formula	symmetry	system	theory	remark	result
intermetallic FeIr₇	Fm3̄m	-	DFT-r2SCAN	not the ground state	frequency of the lowest Γ-point optical mode (negative values denote imaginary frequencies) 90.45 cm^-1
Pb₂ZrTiO₆ (lead zirconium titanium oxide)	Cm	-1.5% biaxial strain parallel to (010)	DFT-r2SCAN	without LO-TO splitting	highest Γ-point phonon frequency 756 cm^-1
intermetallic Hf₂Mo	P3̄m1	-	DFT-r2SCAN	-	ρλ product along [001] 9.590 10⁻¹⁶ Ω m²
intermetallic PtCu₂Al₃	Cmmm	-	DFT-PBEsol	-	K_0 155 GPa
ZrHfTl₂S₄Cl₂	Pm	-	DFT-PBEsol	doubtful	static ε_r 25.5
Cd3ZnSeTe3	Pmm2	-	PET-OMAD-S (machine-learned potential)	-	ΔE_f -0.43 eV/atom
Ba₂CN₂Cl₂	C2/m	-	DFT-r2SCAN	-	conduction-band effective mass 0.49 m_0
Ti₂TaVC₄ (titanium tantalum vanadium carbide)	P2/m	-	DFT-r2SCAN	-	computed energy gap 0.00 eV
ZrOTe	P4/nmm	-	DFT-r2SCAN	-	atomic volume 20.7 Å3/atom
SrCdO₂ (strontium cadmium oxide)	R3̄m	constrained to the SrCaO₂ lattice	DFT-r2SCAN	-	mean distance to the closest neighbouring atom 2.468 Å; mean distance d_avg of the 6 nearest atoms from the Cd site 2.445 Å
BaYZn₂Ge₂ (barium yttrium zinc germanide)	P3̄m1	-	rSCAN	-	near-Fermi-level density of states (DOS, window half-width ≈ 0.2 eV) 0.560 states/eV per atom
InSiTe3	P-31m	-	DFT (LDA)	without LO-TO splitting	highest Γ-point phonon frequency 490 cm^-1
intermetallic YPd₂Sn	Fm3̄m	at a pressure of 7.5 GPa	DFT-PBEsol	-	near-Fermi-level density of states (DOS, window half-width ≈ 0.2 eV) 0.501 states/eV per atom; avg. Fermi velocity v_F 5.018 10⁵ m/s; polarization-averaged intraband plasma energy 4.327 eV; orientation-averaged ρλ product 14.53 10⁻¹⁶ Ω m²
Ga₄N₂PSb	Cm	-	N12	-	near-Fermi-level density of states (DOS, window half-width ≈ 0.2 eV) 0.251 states/eV per atom
Sr₃Al₂O₆ (strontium aluminum oxide)	I4/mmm	+1.6% biaxial strain parallel to (001)	DFT-PBEsol	-	frequency of the lowest Γ-point optical mode (negative values denote imaginary frequencies) 96.79 cm^-1; lattice thermal conductivity (κ_xx + κ_yy + κ_zz)/3 at room temperature 6.687 W/m-K; in-plane (⊥ c) lattice thermal conductivity at room temperature 7.327 W/m-K; lattice thermal conductivity κ_L along c at room temperature 5.407 W/m-K; average lattice thermal conductivity of the isotopically pure crystal at room temperature 6.702 W/m-K
intermetallic MgZrCo	Cmcm	-	DFT-HSE06	-	near-Fermi-level density of states (DOS, window half-width ≈ 0.2 eV) 0.427 states/eV per atom
CsRbHfCl4Br2	I-4m2	-	DFT-PBEsol	-	Debye temperature (elastic) 129.8 K
CaSc₂Te₃ (calcium scandium telluride)	P3̄m1	-	DFT-PBEsol	-	elastic stiffness coefficient c33 86.38 GPa; elastic stiffness coefficient c44 46.94 GPa; polarization-averaged intraband plasma energy 3.010 eV; ħω_p,ab 3.534 eV; Drude plasma frequency for light polarized along c 1.486 eV; orientation-averaged ρλ product 26.84 10⁻¹⁶ Ω m²
Zr2CO	R-3m	-	r2SCAN+SOC	-	atomic volume 12.7 Å3/atom
ScBiO₄ (scandium bismuth oxide)	Cmmm	-	DFT-r2SCAN	-	ΔE_f -2.17 eV/atom
intermetallic Ca₂Pd₃Zn	R3̄m	-	DFT-HSE06	-	ΔE_f -0.81 eV/atom
Sn₃Ge₃Pb₄	R3m	-	DFT-PBEsol	without LO-TO splitting	highest Γ-point phonon frequency 200 cm^-1
ZnCaLi₂Rb₂Se₄	C222	-	GW (G0W0 from r2SCAN)	-	computed energy gap 3.78 eV
AlTlZnSe₃Te	P1	-	DFT-PBEsol	-	directional harmonic mean hole mass ⟨1/m_h*⟩⁻¹ 0.121 m_0; Voigt–Reuss–Hill shear modulus 17.76 GPa; VRH Young's modulus 45.63 GPa; Poisson's ratio (Voigt–Reuss–Hill average) 0.285; polycrystalline longitudinal elastic wave velocity v_l 3.184 km s⁻¹
RbC (rubidium carbide)	Immm	-	DD-r2SCANH	-	computed direct band gap 6.324 eV
TiW₂Si₂C₅	P3m1	-	DFT-r2SCAN	-	near-Fermi-level density of states (DOS, window half-width ≈ 0.2 eV) 0.449 states/eV per atom
Sr₂TaNbF₁₄ (strontium tantalum niobium fluoride)	Pm	-1.5% biaxial strain parallel to (001)	r2SCANh	-	computed energy gap 6.49 eV
Li2CdF6	Fm-3m	-	DFT-HSE06	without LO-TO splitting	highest Γ-point phonon frequency 526 cm^-1
Ni₂GaSi (nickel gallium silicide)	P6₃/mmc	-	DFT-HSE06	-	near-Fermi-level density of states (DOS, window half-width ≈ 0.2 eV) 0.233 states/eV per atom
intermetallic CaPdAg₄	F4̄3m	-	DFT-HSE06	-	K_0 75 GPa
Al₄NAs₂Sb	I4̄	-	DFT-PBEsol	-	ΔE_f -0.42 eV/atom
CuScSTe	C2/m	-	DFT-PBEsol	-	ΔE_f -1.07 eV/atom